formula & symmetry & case & functional & result & experimental value \\
\hline
YLuTa2O8 & C2 & +3% uniaxial strain along [010], other dimensions held & PBEsol & harmonic mean of the directional hole effective masses 1.837 m_0; energy relative to the unstrained structure 7.195 meV atom⁻¹; applied uniaxial stress (σ > 0 for tension) 6.609 GPa & - \\
BaSrTi2O6 & I4mm & +1.2% biaxial strain in the (001) plane & r2SCAN & calculated electronic band gap 2.20 eV & Ba0.5Sr0.5TiO3 (alloy, Pm-3m): optical gap 3.05 eV (film, spin-coated at 5500 rpm on Si, annealed at 850 C, Tauc plot from reflectance) \\
monoclinic ordered Ga₁.₅Al₀.₅O₃ & No. 8 & +0.5% biaxial strain in the (100) plane & GFN1-xTB (tight binding) & energy relative to the unstrained structure 0.280 meV atom⁻¹; average in-plane stress (tensile positive) 0.806 GPa & - \\
tetragonal ordered InP₀.₅As₀.₅ & No. 115 & - & PBEsol & compression modulus 60 GPa & - \\
Bi3SbSe3Te3 & R3m & +4.5% shear strain between [11-20] and [1-100] & HSE03 & calculated minimum direct energy gap 0.286 eV & - \\
2H-AuAlO₂ & - & - & r2SCAN & calculated minimum direct energy gap 2.168 eV & - \\
tetragonal TaW₂Nb₂ & No. 139 & - & PBE+SOC & average DOS within approximately ±0.2 eV of the Fermi level 0.813 states/eV per atom & - \\
In4Te2SeS & P3m1 & -0.5% biaxial strain in the (0001) plane & HSE06 & calculated electronic band gap 0.62 eV & - \\